Computed values

crystal  case  functional  remark  result
low-cristobalite SiO2(101) carrying 4.9 single (Q³) SiOH groups per 100 Å²  reaction O-SiH2I* + NH2 → O-SiHI* + NH3 (hydrogen abstraction by a radical; following O-H* + SiH2I2 → O-SiH2I* + HI; the grafted Si is bonded to one O of the surface), 1.63 nm² cell  HSE06-D3(BJ)//r2SCAN+rVV10 with a CCSD(T) cluster correction  not checked against measurements; depends by tenths of an eV on whether the radical is hydrogen-bonded; depends on whether the radical takes a hydrogen bond  energy barrier relative to the adsorbed reactants 0.29 eV; E_TS relative to the separated reactants -0.30 eV; reverse activation energy relative to the adsorbed products 1.17 eV; maximum rise in energy from any state to a later one on the full reaction and desorption profile 0.64 eV
2×1-reconstructed Si(001), otherwise H-terminated  reaction SiHCl3(g) → SiHCl2* + Cl* (dissociative adsorption) at neighbouring atoms of two dimers in one row (bare Si and bare Si), 2.36 nm² cell  rev-vdW-DF2//r2SCAN+rVV10  r2SCAN+rVV10 missed its lab check on barriers  activation barrier relative to the adsorbed state 0.16 eV; transition state energy with respect to the isolated reactants -0.26 eV; backward reaction barrier 2.33 eV; E_a,overall (largest energy increase from any state to a later one) 0.16 eV
otherwise H-passivated Si(001)-2×1 surface with rebonded SB steps  reaction CH3* + H* → CH4(g) (recombinative desorption) at the two atoms of the upper terrace's last dimer (Si-CH3 and Ge-H), 4.73 nm² cell  r2SCAN+rVV10  this method missed its lab check on barriers  E_a 2.51 eV; reverse activation energy from the adsorbed products 1.11 eV
clean Ge(100) p(2×2) with asymmetric dimers  etch step (*Ge)2(*GeF)GeF → the surface without it + GeF2(g) (GeF2 leaving, with its neighbour's F; once the site has reacted with 1 F2), 1.28 nm² cell  HSE06-D3(BJ)//r2SCAN+rVV10  r2SCAN+rVV10 missed its lab check on barriers; a lower path may exist; a structure isn't fully relaxed; for the first to leave a perfect terrace; it's only for a move to another site; its electronic state is in doubt; the saddle may be that of another motion  E_a 2.36 eV; energy barrier of the back reaction from an intermediate 0.38 eV
OH- and NH-terminated β-Si3N4(0001) (6.0 OH/nm², 6.0 NH/nm²)  reaction N-H* + RuO4 → N-RuO3(OH)*, 1.50 nm² cell  optB88-vdW//r2SCAN+rVV10  r2SCAN+rVV10 missed its lab check on barriers; a lower path may exist; the slab has a lower form  activation energy from the adsorbed state 2.19 eV; TS energy relative to separated reactants 1.72 eV
fluorinated monoclinic HfO2(-111) surface at a F coverage of 18.3 nm⁻²  ligand transfer F* + SiCl4 → Cl* + SiFCl3, which hands Cl to a top Hf atom (originally bonded to 5 F and 3 O), 1.31 nm² cell  ωB97M-V//r2SCAN+rVV10  r2SCAN+rVV10 missed its lab check on barriers; the starting site has a lower form; the surface is metastable, as it has a lower form  activation barrier relative to the adsorbed state 1.10 eV; TS energy relative to separated reactants 0.60 eV; reverse activation energy from the adsorbed products 0.86 eV
hydroxylated monoclinic ZrO2(001) with 7.5 bridging OH/nm²  reaction O-H* + Zr(NEtMe)4 → O-Zr(NEtMe)3* + HNEtMe (first ligand exchange), 1.07 nm² cell  RPBE//r2SCAN+rVV10  r2SCAN+rVV10 missed its lab check on barriers; crowded by its periodic images  activation barrier relative to the adsorbed state 0.06 eV; transition state energy with respect to the isolated reactants 1.69 eV; reverse activation energy from the adsorbed products 0.30 eV